DFT results

## ZrSnS4 (No. 44)
r2SCAN+rVV10 results
volume per atom: 24 Å³ per atom

## SbNO (I212121)
PBEsol results
computed E_gap: 1.1 eV

## Sr2MgI6 (No. 12)
rev-vdW-DF2 results
directionally averaged hole effective mass (harmonic mean): 0.733 mₑ
Voigt–Reuss–Hill shear modulus: 5.86 GPa
Young's modulus (Voigt–Reuss–Hill average): 15.21 GPa
Hill-averaged Poisson ratio: 0.299

## Hf2FePdP2 (No. 115)
MS1 results
formation energy per atom: -0.8 eV per atom